DFT results

PBEsol run on BaSrZr2O6 (Amm2), +1% biaxial strain in the (001) plane finished: calculated band gap = 3.12 eV
HSE06@PBE run on AlGa₂PAs₂ (I-4m2, #119) finished: calculated band gap = 1.84 eV
SCAN run on Pd₂GeIn (C222, #21), at 2.5 GPa finished: calculated band gap = 0.00 eV
PBE run on Sb2FeGaO6 (R3), -3% biaxial strain in the (0001) plane (remark: doubtful) finished: calculated band gap = 0.79 eV
HSE06 run on ZrPCl (P-4m2), at 2 GPa finished: calculated band gap = 1.24 eV
PBEsol run on SiGe (Pm, #6), +2% biaxial strain in the (001) plane, other dimensions held (remark: doubtful: the gap is so narrow that the bands may be crossed or inverted) finished: calculated band gap = 0.10 eV; vs expt.: Si0.5Ge0.5 (alloy, amorphous): optical gap = 1.43 eV (film, hydrogenated a-Si,Ge:H, about 50 at.% Ge, magnetron sputtered, Tauc plot)
vdW-DF-cx run on InAlN₂ (P-6m2, #187) finished: calculated band gap = 0.22 eV; vs expt.: Al0.5In0.5N (alloy, wurtzite, P63mc): optical gap = 2.56 eV (film, sputtered on sapphire, degenerate n-type 10^20-10^21 cm-3, Burstein-Moss shifted)
PBE0@PBE run on GeSb₂Te₄, isolated sheet finished: calculated band gap = 1.24 eV